1. α-cristobalite SiO$_{2}$(101) slab with 4.9 single Si–OH groups per square nanometer of surface, reaction O-H* + Ti(OEt)4 → O-Ti(OEt)3* + EtOH (first ligand exchange), in-plane supercell area of 1.63 nm²: transition-state theory on HSE06-D3(BJ)//r2SCAN+rVV10 (remark: r2SCAN+rVV10 missed its lab check on barriers; the products lie above the transition state) log10 of the rate constant of crossing the barrier in s⁻¹ (from the adsorbed state, 100 °C) 8.3, log10 of the rate constant of crossing the barrier in s⁻¹ (from the adsorbed state, 200 °C) 9.2, log10 of the rate constant of crossing the barrier in s⁻¹ (from the adsorbed state, 300 °C) 9.8, log10 of the rate constant of crossing the barrier in s⁻¹ (from the adsorbed state, 400 °C) 10.2